1. Mn substituting for Rh at the Σ5 (310)[001] symmetric tilt grain boundary in CsCl-type RhAl, substituting for Rh 2.1 Å from the boundary plane, one solute atom per 0.84 nm²: DFT-r2SCAN (remark: not checked against measurements) segregation energy from a substitutional site in bulk RhAl (negative if bound) -0.11 eV